Crystal, System, Method, Remark, Result
zinc-blende carborundum, point defect Mo_C, r²SCAN, the spin is unsure, "no. of unpaired e⁻ (charge +2) 0.0; no. of unpaired e⁻ (charge +1) 1; no. of unpaired e⁻ (charge 0) 2; on-site magnetic moment of Mo in the +1 charge state, integrated over the PAW sphere 0.56 μB; on-site magnetic moment of Mo in the 0 charge state, integrated over the PAW sphere 1.09 μB"
α-cristobalite SiO2(101) with 4.9 Si-CH3 per nm², "band of the rock of CH3 bonded to Si (mixed with the motion of the slab's own bonds; 16 modes per cell), 1.6 nm² cell", rev-vdW-DF2, "not checked against measurements; less sure, as it couples to atoms that were held", infrared band strength per cell for out-of-plane polarisation 99 km/mol
Mn substituting for Si at the (110) twin boundary in MnP-type NiSi, 2.94 solute atoms per nm², PBEsol, -, "m_Mn, magnetic moment of the Mn solute 3.30 μB"
the gas-phase reaction Ni(CO)3(N2) → Ni(CO)3 + N2, -, a collision-limit estimate on PBE0-D3(BJ), not checked against measurements; at the collision or kT/h limit, log10 of an upper bound on the high-pressure rate constant in s⁻¹ at 200 °C 13.0; log10 of an upper bound on the high-pressure rate constant in s⁻¹ at 300 °C 13.1; log10 of an upper bound on the high-pressure rate constant in s⁻¹ at 400 °C 13.1
amorphous In-Ga-Zn-O (In:Ga:Zn = 2:1:1), "In atom (neighbours O at 2.05, 2.10, 2.10, 2.14 and 2.26 Å; nearest metal In at 3.07 Å; 2.22 Å from the defect) at an O vacancy (charge +2; the missing O was bonded to 3 In and 1 Zn; nearest metals In at 2.2 Å, In at 2.2 Å, In at 2.4 Å, Zn at 2.9 Å and In at 3.6 Å)", HSE06 on r2SCAN geometries, "such values missed their lab check, which had only other elements; a learned potential made the glass; includes a lasting rearrangement of the glass", ¹¹⁵In quadrupolar coupling constant C_Q 488 MHz; electric-field-gradient (EFG) asymmetry η 0.40
w-AlN:Gd with Gd at 33.3% of cation sites, "(0001) film at -2% biaxial strain, one quasi-random Al32Gd16N48 cell", HSE06 on r2SCAN+rVV10 geometries, this method missed its lab check; 4f levels left out, theoretical band gap (counting any defect levels) 3.76 eV
Cl at the coincidence interface of Ir(111) with two sheets of graphene, "one solute atom per 0.83 nm², matched at 13:16 surface cells, rotated by 13.9°, graphene strained by -0.5% and -0.5%", r2SCAN+rVV10, "the same calculation in r2SCAN missed its lab check; an idealized interface, with no sites tried inside the graphene", "solute-induced change in the work of separation per solute atom in the Rice-Wang model, solute on the Ir side after fracture (negative = embrittling) -1.85 eV; solute-induced change in work of separation, with the solute on the Ir side after fracture -0.36 J/m^2"
(100)-oriented ZrN with a clean surface, "etch step HCl(g) → Cl (on 1 Zr) + H (on 1 N) (HCl splitting its H-Cl bond, starting over Zr and N), 1.36 nm² cell", RPBE//r2SCAN+rVV10, not checked against measurements, reaction energy referenced to the separated reactants -1.29 eV
reaction SnH2Cl2(g) → SnHCl2(g) + H(g), -, ωB97M-V//ωB97X-D3(BJ), not checked against measurements, bond dissociation energy at 0 K 3.04 eV
single gas-phase pair of neutral Sr and Xe atoms, "lowest electronic state found, relative to the separate atoms", scalar-relativistic PBE0, not checked against measurements, interaction potential at an internuclear distance of 0.8 Å 624.0 eV; interaction potential at an internuclear distance of 0.9 Å 401.9 eV; interaction potential at an internuclear distance of 1 Å 272.0 eV; interaction potential at an internuclear distance of 1.1 Å 190.2 eV; interaction potential at an internuclear distance of 1.2 Å 135.2 eV; interaction potential at an internuclear distance of 1.3 Å 97.09 eV
the gas-phase ion-pair formation e⁻ + Ge(SiH3)4 → Ge(SiH3)3⁻ + SiH3⁺ + e⁻, -, r2SCAN-D4//ωB97X-D3(BJ), not checked against measurements, thermochemical reaction threshold ΔE(0 K) 8.64 eV
the gas-phase dissociative ionization e⁻ + Ru(CO)(PF3) → Ru(PF3) + CO⁺ + 2 e⁻, -, ωB97M-V//ωB97X-D3(BJ), not checked against measurements; a ground state's spin is unsure, thermochemical reaction threshold ΔE(0 K) 15.77 eV
bare Ir(111), "adsorbed product of the step N2H4 → NHNH2* + H* (N2H4 dissociates at a bond to H), coverage 0.98 per nm²", r2SCAN on r2SCAN+rVV10 geometries, the product may have lower forms, work function after adsorption 4.33 eV
antipolar orthorhombic Pbca Hf0.5Zr0.5O2 with a manganese cation fraction of 6.25% and a compensating oxygen-vacancy concentration of 3.12% of O sites, "stress-free, one quasi-random Hf15Zr15Mn2O62 cell", r2SCAN+rVV10, -, effective CN of Mn 5.5; mean bond distance of Mn to its bonded neighbours 2.175 Å; effective CN of Hf 6.7; mean bond distance of Hf to its bonded neighbours 2.122 Å; effective CN of Zr 6.7; mean bond distance of Zr to its bonded neighbours 2.146 Å
amorphous In-Ga-Zn-O (In:Ga:Zn = 4:2:3), "O atom (neighbours Ga at 1.80 Å (which has 4 O), In at 2.04 Å (5 O), In at 2.29 Å (6 O); 2.56 Å from the defect) at an O vacancy holding one H (charge -1; as H on metal; the missing O was bonded to 3 In; nearest metals In at 1.7 Å, In at 2.1 Å, In at 2.3 Å, Ga at 3.0 Å and Zn at 3.1 Å)", HSE06 ΔSCF on r2SCAN geometries, "not checked against measurements; a learned potential made the glass; it may ionize in a larger cell; metals trap two of the electrons, and in HSE06 such forms are almost never as stable as charge +1; without the cell's charged background, about 0.2 eV higher per unit of positive charge", O 1s binding energy relative to the average for oxygen in the defect-free film -0.25 eV
gallium mononitride, "point defect Au_Ga, in its lowest form at each charge", r²SCAN, not checked against measurements, "relaxation volume in charge state 0 7.9 Å3; rate of change of formation energy with (001) in-plane biaxial tensile strain at charge 0 -178 meV/%; strain derivative of the defect formation energy for uniaxial stress along [100] (tensile strain positive), charge state 0, minimum over defect orientations -110 meV/%; strain derivative of the defect formation energy for uniaxial stress along [100] (tensile strain positive), charge state 0, maximum over defect orientations -35 meV/%"